## Zr-terminated CaZrO3(010) (orthorhombic perovskite type) covered by Cu3Au(111)
r2SCAN+rVV10 with HSE06 band edges results
electron barrier: 2.48 eV